Simulation summary

Crystal & Space group & Case & Method & Remark & Result \\
\hline
amorphous indium zinc oxide with an atomic In:Zn ratio of 1:5 & - & In atom (neighbours O at 2.13, 2.13, 2.15, 2.19 and 2.20 Å; nearest metal Zn at 2.96 Å; 5.37 Å from the defect) at an O vacancy with one H 2.0 Å away (charge 0; as H on metal; the missing O was bonded to 4 Zn; the metals nearest to the vacant site are Zn at 1.9 Å, Zn at 1.9 Å, Zn at 2.3 Å, Zn at 2.4 Å and Zn at 3.4 Å) & HSE06 on r2SCAN geometries & a learned potential made the glass; it may ionize in a larger cell; this form is never the stable one in HSE06 & s-like net spin within the atom's PAW radius 0.002 electrons; p-projected spin density integrated over the atomic PAW sphere 0.001 electrons; d-orbital spin population in the atom's PAW sphere 0.000 electrons \\
C_3≡C• dangling bond near the interface of SiO₂ on diamond(111) & - & 0.9 Å into the diamond from interface 1 & HSE & one site in one model; this method missed its lab check & C-13 Fermi-contact coupling constant of the atom with the highest spin density, charge state 0 222.5 MHz \\
alpha-Al2O3 & R-3c & interstitial Ag, net spin 1 μB at charge 0 and 0 μB at charge -1, in a metastable form at charge 0 & r²SCAN & one charge is never the lowest (negative U); such values missed their lab check & E_rel (q = 0, from the q = -1 geometry) 1.80 eV; E_rel (q = -1, from the q = 0 geometry) 1.58 eV \\
unsupported (001) nanosheet comprising 6 cationic layers of orthorhombic Pca21-ZrO₂ & - & c-axis polarization, (1×2) surface cell, passivated with 2 OH⁻ at the positive polar face and 2 H⁺ at the negative polar face, 1 Nb on Zr sites plus 1 N on O sites in a 53 Å² cell, dopants in the top cation layer at the negative polar face & one-shot HSE06 on r2SCAN+rVV10 orbitals and geometries & not checked against measurements & energy of solution of Nb from monoclinic NbON, releasing monoclinic ZrO₂ -0.687 eV per Nb \\
fluorinated monoclinic HfO2(001), with 7.6 bridging F per nm², then modified (O replaced by 2 F: 0.9 per nm²) & - & recoil ejection of HfF from the surface, kick along the outward normal to the group HfF as a whole with ligands that it shared with its neighbours, which has 5 Hf-O, 1 Hf-F and 1 F-Hf bonds to the surface and whose Hf lies 2.23 Å below the highest atom, 1.06 nm² cell at 0 K & r2SCAN molecular dynamics & not checked against measurements & estimated kinetic energy of outward center-of-mass motion of escaped HfF₂O for a recoil of 27.05 eV 3.88 eV; estimated kinetic energy of outward center-of-mass motion of escaped HfF₂O for a recoil of 30.78 eV 10.21 eV \\
non-crystalline In–Ga–Zn oxide with [In]:[Ga]:[Zn] = 2:3:1 & - & O atom (of a hydroxyl; neighbours Ga at 1.91 Å (which has 4 O), In at 2.29 Å (6 O), In at 2.52 Å (4 O); H at 0.997 Å; 1.0 Å from the defect) at interstitial H (charge -1; as a hydroxyl; nearest metals Ga at 2.3 Å, Ga at 2.3 Å, Ga at 2.7 Å, In at 2.8 Å and In at 2.9 Å) & r²SCAN & not checked against measurements; a learned potential made the glass; metals trap two of the electrons, and in HSE06 such forms are almost never as stable as charge +1; without the cell's charged background, about 0.2 eV higher per unit of positive charge; with the core hole its sign may differ & O 1s XPS binding energy shift (initial-state approximation) referenced to the mean of all O sites in the defect-free film 1.48 eV; change in the atom's initial-state O 1s binding energy on introducing the defect 1.17 eV \\
Cl-capped Ge(100)-(2×1) dimer surface, one Cl per dimer atom, after F substitution of 3.1 Cl per square nanometre & - & removal of one surface atom as GeF(g), simulation cell with a 1.28 nm² cross-section parallel to the surface & rev-vdW-DF2//r2SCAN+rVV10 & not checked against measurements; an upper bound & removal energy of the most easily removed site found, with surface species providing any ligands 3.62 eV \\
beta-silicon nitride & - & Hf_{Si}-Ge_{Si} associate, charge -1, spin 1/2, about C1 symmetry, nucleus: Ge with 4 N at 1.79 to 1.83 Å, part of the defect, 3.33 Å from the atom with the most spin & PBEsol on HSE06 geometries & this charge is never the stable one; the isotropic part lacks core polarization & isotropic ⁷³Ge hyperfine constant -1.04 MHz; anisotropic ⁷³Ge hyperfine coupling constant b (A∥ = a + 2b) -0.16 MHz \\
Al(C2H5)3 adsorbed on Al-terminated RuAl(100) precovered with 11.2 F per nm² & - & 1.07 nm² cell & r2SCAN+rVV10//rev-vdW-DF2 & the same calculation in rev-vdW-DF2 missed its lab check on clean surfaces; the layer rearranges into a higher form than its reference, and a lower one may exist; it may split as it lands & ΔE_ads (negative for stable adsorption) -1.58 eV \\
substitutional nitrogen impurity (N_O) in an amorphous oxide of Ga and Zn in the atomic ratio 1:1 & - & on a host O site, original nearest neighbours Ga (1.86 Å), Ga (1.87 Å) and Zn (1.93 Å) & r²SCAN & a learned potential made the glass; not checked against measurements, and a related check on crystals missed; a single hole may be bound too weakly; one site in one model; the holes would rather be in the valence band & effective electron correlation energy (U) 1.06 eV \\
the aqueous oxidation of the Ge-Ge bond of Ge(OGeH3)3-GeH3 (a cluster model of germanium under its native oxide) by H2O2 & - & 3 further explicit waters, etchant at 1 mol/L, multistep oxidation & r2SCAN-D4/SMD//B3LYP-D4 & this method missed its lab check; ωB97M-V's barriers for Ge and SiGe are far above those from measured etch rates & Gibbs free energy of activation ΔG‡ at 25 °C for the greatest climb from the reactants or any previously reached minimum 73.2 kJ/mol; per-bond log10 TST rate (rate in s⁻¹) for 1 M etchant at T = 25 °C 0.0 \\
hexagonal La2O3 & P-3m1 & Sr on La's site next to a vacancy of O, charge 0, spin 1/2, on the O site with 6 La at a mean 2.73 Å, about Cs symmetry & r2SCAN on HSE06 geometries & - & integrated spin density summed over all La sites 0.65 electrons; integrated spin density summed over all O sites 0.25 electrons; integrated spin density summed over all Sr sites 0.11 electrons \\
acid hydrolysis of the Zr–O bond in the ZrO₂ cluster model Zr(OH)₃-OZr(OH)₃ by aqueous H₃O⁺ & - & hydrolytic pathway, 1 M etchant, 3 added explicit waters & r2SCAN-D4/SMD//B3LYP-D4 & this method missed its lab check; includes the metal's uptake of water; the metal may hold too few waters; forms with a further bridge, which can be much lower, were left out & ΔG(separated reactants → reactant complex) at 25 °C -95.9 kJ/mol; ΔG(separated reactants → TS) at 25 °C for Zr–O rupture -50.3 kJ/mol \\
the reaction Hf(HCl)(NH)Cl2* → Hf(NH)Cl2* + HCl* on Hf/N-terminated HfN(100) & - & - & rev-vdW-DF2 & freeing the products takes more than this barrier; a reactant or product has no intact minimum; further bonds break past the saddle & Hf–Cl distance in the transition state, breaking bond 3.74 angstrom; magnitude of the TS imaginary frequency with the slab atoms held fixed 57 cm-1; q_Bader(ads) at the TS -0.72 e; ΔZPE‡ (forward) 0.01 eV \\
initially clean Cu(111) with 4.6 O atoms added per nm² & - & recoil ejection of O from the surface, primary knock-on atom O in the topmost position, 3 O–Cu bonds to the slab, directed along the normal toward vacuum, 0.66 nm² cell, 0 K & r²SCAN & this method missed its lab check on differences between elements' cohesive energies & energy to remove a neutral O atom to infinity without relaxation 4.77 eV \\
sinoite (disilicon dinitride oxide) & - & Ni_{Si} defect, total magnetization (μB): 5 for q = +1, 4 for q = 0 & HISS & the spin is unsure; such barriers missed their lab check, and real ones can be far lower & ΔEb for hole capture, q = 0 (classical, from potential energy curves along the configuration coordinate) 0.00 eV; Marcus activation energy for hole capture by the defect in charge state 0 0.00 eV \\
SiH(CH₃)₃ adsorbed on Ru(0001) precovered with hexafluoroacetylacetonate at 1.3 per nm² & - & 1.59 nm² cell, hfac: hexafluoroacetylacetonate & optB88-vdW//rev-vdW-DF2 & the same calculation in rev-vdW-DF2 missed its lab check on clean surfaces; an adsorbed state may be short-lived; it may split as it lands & ΔE_ads (negative for stable adsorption) -1.40 eV \\
2-atom Ni cluster on CH₃-covered Si(111) with full coverage of one CH₃ on each top-layer Si atom & - & lowest-lying isomer found, unreacted with the support & r2SCAN+rVV10 & this method missed its lab check; an atom lies within the surface; may include a change of the surface itself; the lowest form lies wholly beneath the top layer; a much lower form may have been missed; the flat form isn't level & Eb/n relative to isolated adatoms (positive = attractive) 0.01 eV; energy to remove one atom from the cluster as an isolated adatom 0.02 eV; energy per atom relative to the bulk metal 0.79 eV; Eb = (E_slab + n E_atom − E_cluster/slab)/n 4.05 eV \\
amorphous InGaZnO₄ cooled from the melt at 270 K/ps & - & random O atom, defects: none & r2SCAN with half a core hole & such values missed their lab check; a learned potential made the glass & centroid of the O K-edge X-ray absorption spectrum from 528 to 548 eV, broadened by 1 eV, aligned to the experimental peak of ZnO and averaged over the 5 O sites coordinated by 3 In and 1 Zn 538.36 eV; centroid of the O K-edge X-ray absorption spectrum from 528 to 548 eV, broadened by 1 eV, aligned to the experimental peak of ZnO and averaged over the 5 O sites coordinated by 1 In and 2 Ga 538.94 eV; centre of gravity of the oxygen K-edge absorption spectrum over 528–548 eV, with 1 eV broadening and calibration to the measured peak of ZnO, averaged across the 6 sites with 1 In, 1 Ga and 1 Zn as bonded neighbours 538.82 eV; centre of gravity of the oxygen K-edge absorption spectrum over 528–548 eV, with 1 eV broadening and calibration to the measured peak of ZnO, averaged across the 7 sites with 1 In, 1 Ga and 2 Zn as bonded neighbours 538.87 eV; centroid of the O K-edge X-ray absorption spectrum from 528 to 548 eV, broadened by 1 eV, aligned to the experimental peak of ZnO and averaged over the 5 O sites coordinated by 1 In and 3 Zn 538.77 eV \\
α-quartz silicon dioxide & - & v_{O}-Zr_{Si} associate, total magnetization (μB): 1 for q = +1, 0 for q = 0 & DD-r2SCAN & one charge is never the lowest (negative U); such values missed their lab check & emission FWHM at 0 K for electron capture in charge state +1 0.71 eV; emission FWHM at 0 K for hole capture in charge state 0 0.70 eV \\
BaO in the rock-salt structure with Ca occupying 2 of the 16 Ba sites in the cell & - & one quasi-random cell, stress-free, space group Fmm2, pseudocubic axes a ≤ b ≤ c & GGA-PBEsol & the same calculation in PBEsol on the r2SCAN+rVV10 structure missed its lab check & electronic dielectric constant along a 4.30; high-frequency dielectric constant along b 4.30; high-frequency dielectric constant along c 4.26 \\
In₂O₃(111) (bixbyite, clean surface) & - & surface In atom (bonded to 5 O, and to O of the adsorbate; 0.8 Å below the adsorbate-free surface's top heavy atom; one of 2 alike) beside intact adsorbed HCOOH, adsorbate coverage of 0.56 per nm² & HSE06 ΔSCF on r2SCAN+rVV10 geometries & its calibration, in a metal, may not carry over; at best metastable, as a reacted form is lower; a bond of the surface opens & binding energy Eb of the indium 3d5/2 level with respect to the vacuum level of the surface without adsorbates (calibrated to one measured line) 449.07 eV \\
intermediate in the insertion reaction HfF₄ + SiHCl → Hf(SiHClF)F₃ in the gas phase & - & S = 0, new bonds formed and old bonds not yet broken & PBE0-D3(BJ)//ωB97X-D3(BJ) & not checked against measurements & 298 K enthalpy referenced to the isolated reactants -106.8 kJ/mol \\
a-Ta₂O₅ & - & reaction Ta-O + CH3OH → Ta-OCH3 + H-O of one molecule with one Ta-O bond, reactant complex, one representative bond of original length 2.11 Å between the attacked Ta (bound to 6 O) and the leaving O (bound to 3 Ta, at 104° and 127° to the bond) & r2SCAN+rVV10 & a learned potential made the glass; other bonds change too & QTAIM charge of the attacked Ta center 2.90 e; q_Bader(leaving O) -1.27 e; atoms-in-molecules (AIM) net charge of the molecule's oxygen -1.25 e; atoms-in-molecules (AIM) net charge of the transferred hydrogen 0.68 e \\
loss of one Br atom from adsorbed SiBrCH₃ to the Mo(110) surface, leaving SiCH₃* and Br* & - & - & rev-vdW-DF2 & not checked against measurements & ΔE_rxn (species adsorbed separately) -1.82 eV \\
intact Si-O bond near the SiO₂/4H-SiC interface on the (11-20) face & - & 0.2 Å into the 4H-SiC from interface 1, total charge 0, reaction: Si-O + H2 → Si-H + H-O & r2SCAN+rVV10 & one path at one site in one model; not checked against measurements & barrier for the forward reaction 3.24 eV; reverse activation energy 1.43 eV; reaction energy 1.81 eV \\
ordered Hf₀.₅Zr₀.₅O₂ & Pc, monoclinic & v_{O}-Y_{Zr} associate, O site, CN = 1 Hf + 2 Zr, ⟨d⟩ = 2.11 Å, M = 0 μB (q = -1) and 1 μB (q = -2), metastable geometry for q = -1 & HSE & one charge is never the lowest (negative U); the pair isn't bound at some charges; such energies were too low in their lab check & vertical optical ionization energy, electron to the conduction band, initial charge state -2 1.19 eV \\
vapor-phase ligand metathesis of Hf(CH₃)₃Cl with Al(CH₃)₃ giving Hf(CH₃)₄ and Al(CH₃)₂Cl & - & - & collision-limit rate theory on ωB97M-V//ωB97X-D3(BJ) & not checked against measurements; no saddle was found, and the real rate may be far lower & log10 per-collision reaction probability (upper bound, 100 °C, high-pressure limit) -6.1; log10 per-collision reaction probability (upper bound, 200 °C, high-pressure limit) -4.8; log10 per-collision reaction probability (upper bound, 300 °C, high-pressure limit) -4.0; log10 per-collision reaction probability (upper bound, 400 °C, high-pressure limit) -3.3 \\
non-crystalline In–Ga–Zn oxide with [In]:[Ga]:[Zn] = 1:3:2 & - & O atom (bonded to 2 Ga and 1 Zn; 3.62 Å from the defect) at interstitial H (charge +1; as a hydroxyl; nearest metals Ga at 2.3 Å, Zn at 2.4 Å, Zn at 2.5 Å, Zn at 2.7 Å and Ga at 2.9 Å) & LAK on r2SCAN geometries & such values missed their lab check; a learned potential made the glass; includes a lasting rearrangement of the glass & ¹⁷O quadrupolar coupling constant C_Q 4.68 MHz \\
Ga3AlP4 & P-43m & Re on Al's site, an ordered alloy & G₀W₀@r2SCAN + r2SCAN relaxation energies & spin-orbit coupling matters here, and is left out; less sure for a partly filled d or f shell; not converged with the cell's size; not checked against measurements & (0/1+) defect level above the top of the valence band 0.68 eV; (1-/0) defect level above the top of the valence band 2.02 eV \\
reaction HI* → H* + I* on Rh(111) precovered with 1.9 acac per nm² & - & 1.57 nm² cell, acac: acetylacetonate & harmonic transition-state theory on RPBE//rev-vdW-DF2 & any barrier to entering the layer is left out; the saddle is mainly another motion than the bond's breaking & log10 of the reactive sticking coefficient at 300 °C, neglecting site blocking by the layer -4.0 \\
the reaction TaHCp2(NH)* → TaCp2(NH)* + H* on N-terminated ε-TaN(10-11) & - & - & rev-vdW-DF2 & - & Ta–H distance in the transition state, breaking bond 2.79 angstrom; magnitude of the TS imaginary frequency with the slab atoms held fixed 541 cm-1; q_Bader(ads) at the TS -1.20 e; ΔZPE‡ (forward) -0.06 eV \\